Calculated properties

## AuCuAl [Ama2]
HSE results
calculated energy gap: 0.00 eV